DFT results

amorphous In-Ga-Zn oxide (In:Ga:Zn = 3:1:2), O atom (bonded to 2 In and 1 Ga; 3.43 Å from the defect) at an O vacancy (charge +2; the missing O was bonded to 1 In, 2 Ga and 1 Zn; nearest metals Zn at 2.0 Å, In at 2.1 Å, Ga at 2.2 Å, Ga at 2.3 Å and In at 3.7 Å) / LAK on r2SCAN geometries (remark: such values missed their lab check; a learned potential made the glass; includes a lasting rearrangement of the glass) / NQCC C_Q for ¹⁷O 4.93 MHz
amorphous In-Ga-Zn oxide (In:Ga:Zn = 4:2:3), O atom (bonded to 3 In and 1 Zn at 2.01 to 2.24 Å), defect-free, quenched sample 5 / r2SCAN with semicore states (remark: such values missed their lab check; a learned potential made the glass) / NQCC C_Q for ¹⁷O 1.96 MHz
a-InGaZnO4 (cooling rate 270 K/ps), O atom (bonded to 1 In, 1 Ga and 1 Zn; to 1 In, 1 Ga and 2 Zn without the defect; 3.47 Å from the defect) at an O vacancy holding one H (charge +1; as H on metal; the missing O was bonded to 1 In and 2 Zn; nearest metals Zn at 1.8 Å, In at 2.2 Å, Zn at 2.3 Å, In at 2.8 Å and Ga at 3.1 Å) / HSE06 on r2SCAN geometries (remark: such values missed their lab check; a learned potential made the glass; includes a lasting rearrangement of the glass) / NQCC C_Q for ¹⁷O 4.16 MHz
amorphous mixed oxide of indium, gallium and zinc in the atomic proportions 1:3:6, O atom (bonded to 2 Ga and 1 Zn at 1.86 to 2.05 Å), defect-free, quenched sample 3 / r2SCAN with semicore states (remark: such values missed their lab check; a learned potential made the glass) / NQCC C_Q for ¹⁷O -4.93 MHz
amorphous mixed oxide of indium, gallium and zinc in the atomic proportions 1:3:2, O atom (bonded to 1 In, 1 Ga and 1 Zn; 3.25 Å from the defect) at interstitial H (charge -1; as H on metal; nearest metals Ga at 1.6 Å, Zn at 2.0 Å, Ga at 2.6 Å, Ga at 2.9 Å and Ga at 3.0 Å) / LAK on r2SCAN geometries (remark: such values missed their lab check; a learned potential made the glass; usually not the lowest form at this charge) / NQCC C_Q for ¹⁷O 4.86 MHz
amorphous mixed oxide of indium, gallium and zinc in the atomic proportions 5:1:6, O atom (bonded to 1 In and 3 Zn at 1.96 to 2.15 Å), defect-free, quenched sample 1 / r2SCAN meta-GGA (remark: such values missed their lab check; a learned potential made the glass) / NQCC C_Q for ¹⁷O 3.27 MHz / ηQ 0.72
amorphous In-Ga-Zn oxide (In:Ga:Zn = 4:1:1), O atom (bonded to 3 In and 1 Zn; 3.29 Å from the defect) at an O vacancy (charge +2; the missing O was bonded to 3 In and 1 Zn; nearest metals In at 2.4 Å, In at 2.6 Å, Zn at 2.6 Å, In at 2.7 Å and In at 3.3 Å) / HSE06 on r2SCAN geometries (remark: such values missed their lab check; a learned potential made the glass) / NQCC C_Q for ¹⁷O 2.76 MHz
amorphous mixed oxide of indium, gallium and zinc in the atomic proportions 2:1:1, O atom (bonded to 4 In; 3.65 Å from the defect) at interstitial H (charge +1; as a hydroxyl; nearest metals Zn at 2.5 Å, In at 2.7 Å, In at 2.8 Å, In at 3.2 Å and In at 3.2 Å) / LAK on r2SCAN geometries (remark: such values missed their lab check; a learned potential made the glass) / NQCC C_Q for ¹⁷O 3.09 MHz